crystal & symmetry & system & theory & remark & result \\
\hline
TiNb$_3$ & P4/mmm, No. 123 & - & LDA & - & volume 16.8 Å³/atom \\
Tl2MnCl5Br & I4mm & on the lattice of Cs2MnCl5Br & HSE06 & without LO-TO splitting & highest zone-center phonon 341 cm-1 \\